{"formula": "polar orthorhombic (Pca21) ZrO2 with Sm on 18.8% of the cation sites and compensating vacancies on 4.69% of the O sites", "case": "stress-free, one quasi-random Zr26Sm6O61 cell", "xc": "DFT (PBEsol)", "remark": "the polar phase is strongly distorted; linear only in small fields", "mean static permittivity (at fixed strain)": 31.0, "static permittivity along the long axis a (at fixed strain)": 24.1, "static permittivity along b (at fixed strain)": 29.4, "static permittivity along the polar axis c (at fixed strain)": 39.5}
{"formula": "tetragonal (P42/nmc) ZrO2 with Gd on 12.5% of the cation sites and Nb on 12.5% of the cation sites", "case": "stress-free, one quasi-random Zr24Gd4Nb4O64 cell", "xc": "r2SCAN meta-GGA", "remark": "the same calculation in r2SCAN+rVV10 missed its lab check", "mean static permittivity (at fixed strain)": 37.6, "lowest principal static permittivity (at fixed strain)": 22.8, "middle principal static permittivity (at fixed strain)": 44.3, "highest principal static permittivity (at fixed strain)": 45.7}
{"formula": "tetragonal (P42/nmc) Hf0.5Zr0.5O2 doped with 9.38 at.% Si (cation basis)", "case": "stress-free, one quasi-random Zr15Hf14Si3O64 cell", "xc": "r2SCAN meta-GGA", "remark": "the same calculation in r2SCAN+rVV10 missed its lab check; the tetragonal cell is distorted, and is tetragonal only on average; the cell is held, and may deform if free", "mean static permittivity (at fixed strain)": 40.0, "lowest principal static permittivity (at fixed strain)": 18.6, "middle principal static permittivity (at fixed strain)": 40.4, "highest principal static permittivity (at fixed strain)": 61.2}
{"formula": "tetragonal (P42/nmc) Hf0.5Zr0.5O2 doped with 6.25 at.% Ce (cation basis)", "case": "clamped to the polar phase's (001) plane at -1% biaxial strain, in its own lowest orientation, one quasi-random Hf15Zr15Ce2O64 cell", "xc": "DFT (PBEsol)", "remark": "the same calculation in r2SCAN+rVV10 missed its lab check", "mean static permittivity (at fixed strain)": 53.7, "static permittivity normal to the film (at fixed strain, with its fourfold axis in the film's plane)": 72.7, "lowest principal static permittivity (at fixed strain)": 20.4, "middle principal static permittivity (at fixed strain)": 67.1, "highest principal static permittivity (at fixed strain)": 73.6}
{"formula": "polar orthorhombic (Pca21) ZrO2 with Mg on 3.12% of the cation sites and compensating vacancies on 1.56% of the O sites", "case": "(001) film at +2% biaxial strain, one quasi-random Zr31MgO63 cell", "xc": "r2SCAN+rVV10", "remark": "not checked against measurements", "mean static permittivity (at fixed strain)": 27.2, "static permittivity normal to the film (at fixed strain)": 29.1, "mean optical permittivity": 4.96, "static permittivity along the long axis a (at fixed strain)": 22.0, "static permittivity along b (at fixed strain)": 30.4, "static permittivity along the polar axis c (at fixed strain)": 29.1}
{"formula": "Ti-alloyed polar Pca2₁ HfO2 with Ti on 6.25% of cation sites", "case": "(111) film at +1% biaxial strain, one quasi-random Hf30Ti2O64 cell", "xc": "r2SCAN+rVV10", "remark": "not checked against measurements", "mean static permittivity (at fixed strain)": 24.4, "static permittivity normal to the film (at fixed strain)": 23.0, "mean optical permittivity": 4.85, "static permittivity along the long axis a (at fixed strain)": 20.9, "static permittivity along b (at fixed strain)": 26.6, "static permittivity along the polar axis c (at fixed strain)": 25.7}
{"formula": "Sr-site-substituted SrTiO3 in the perovskite structure (4 Ba per 8 f.u.)", "case": "one quasi-random cell, (001) film at +2% biaxial strain, space group Ama2, pseudocubic axes a ≤ b, single domain at 0 K and fixed strain", "xc": "DFT-LDA", "remark": "the same calculation in r2SCAN+rVV10 missed its lab check; for one orientation of the dopants; the cell is polar, so this may be a frozen ferroelectric's response; omits the quantum motion that keeps real SrTiO3 non-polar", "mean static permittivity": 67.2, "static permittivity normal to the film": 95.2, "static permittivity along a": 53.2, "static permittivity along b": 53.2, "static permittivity along c": 95.2}
{"formula": "tetragonal (P42/nmc) HfO2 doped with 6.25 at.% Si (cation basis)", "case": "clamped to the polar phase's (001) plane at -3% biaxial strain, in its own lowest orientation, one quasi-random Hf30Si2O64 cell", "xc": "DFT-LDA", "remark": "the same calculation in r2SCAN+rVV10 missed its lab check; the tetragonal cell is distorted, and is tetragonal only on average", "mean static permittivity (at fixed strain)": 28.6, "static permittivity normal to the film (at fixed strain, with its fourfold axis along the film's normal)": 20.9, "lowest principal static permittivity (at fixed strain)": 18.5, "middle principal static permittivity (at fixed strain)": 27.1, "highest principal static permittivity (at fixed strain)": 40.3}
{"formula": "rutile phase of TiO2", "case": "(110) film clamped to the lattice of WO2, space group Imma, the ideal rutile cell's axes a ≤ b, single domain at 0 K and fixed strain", "xc": "r2SCAN+rVV10 with PBEsol's Born charges and ε∞", "remark": "this method missed its lab check; undoped rutile TiO2 comes out much too soft", "mean static permittivity": 58.4, "static permittivity normal to the film": 64.0, "static permittivity along a": 47.8, "static permittivity along b": 47.8, "static permittivity along c": 79.6}
{"formula": "polar orthorhombic (Pca21) HfO2 with Cd on 3.12% of the cation sites and compensating vacancies on 1.56% of the O sites", "case": "stress-free, one quasi-random Hf31CdO63 cell", "xc": "DFT-LDA", "mean static permittivity (at fixed strain)": 21.0, "static permittivity along the long axis a (at fixed strain)": 19.0, "static permittivity along b (at fixed strain)": 22.7, "static permittivity along the polar axis c (at fixed strain)": 21.2}
{"formula": "Ti-alloyed polar Pca2₁ ZrO2 with Ti on 12.5% of cation sites", "case": "(111) film at 0% biaxial strain, one quasi-random Zr28Ti4O64 cell", "xc": "DFT-LDA", "remark": "not checked against measurements", "mean static permittivity (at fixed strain)": 28.4, "static permittivity normal to the film (at fixed strain)": 28.1, "mean optical permittivity": 5.78, "static permittivity along the long axis a (at fixed strain)": 24.2, "static permittivity along b (at fixed strain)": 31.0, "static permittivity along the polar axis c (at fixed strain)": 29.9}
{"formula": "anatase TiO2 with 1 Al for Ti and 1 F for O in 8 formula units", "case": "lowest arrangement found, stress-free, space group Cm, the ideal anatase cell's axes a ≤ b, single domain at 0 K and fixed strain", "xc": "DFT (PBEsol)", "remark": "the same calculation in r2SCAN+rVV10 missed its lab check", "mean static permittivity": 43.4, "static permittivity along a": 54.7, "static permittivity along b": 51.3, "static permittivity along c": 24.0}